Computed values

Compound & Space group & Theory & Result \\
\hline
rhombohedral LiNbF$_3$ & R-3c & GGA-PBEsol & ρ 4.646 g cm⁻³; avg. NN distance r$_{NN}$ 1.927 Å; a-axis lattice constant 5.696 Å; cell parameter along the c axis 11.97 Å; average distance from Nb to its 6 nearest neighbors 2.158 Å \\
cubic NbFeCoSi & F-43m & GGA-PBEsol & incompressibility 238 GPa \\
orthorhombic TaW & Cmmm & GGA-PBE & N(E) within ~0.4 eV of E$_F$ 0.729 states/eV per atom \\
cubic HfSc$_3$N$_4$ & Pm-3m & PET-MAD-S 1.6 (machine-learned potential) & Hill-averaged shear modulus G$_H$ 180.7 GPa; Hill-averaged Young's modulus 427.0 GPa; largest normal-mode wavenumber at the simulation cell's Brillouin-zone center 504.6 cm⁻¹; excess enthalpy over a mechanical mixture of Fm-3m HfN and Fm-3m ScN -59.59 meV per atom; ν$_{VRH}$ 0.181; longitudinal wave velocity of the polycrystalline aggregate 8.281 km/s \\